We ran BEEF-vdW on ScPt6Al (space group P4/mmm) and found that its calculated band gap is 0.00 eV.
When KAuO (space group #139) is calculated with DFT (LDA), the calculated band gap is 1.35 eV.
We ran vdW-DF2 on Sc3PdAl3Si2 (space group #189) and found that its calculated band gap is 0.00 eV.
We ran evGW0@r2SCAN on SrC2N2Se2 (space group #15) and found that its calculated band gap is 6.04 eV.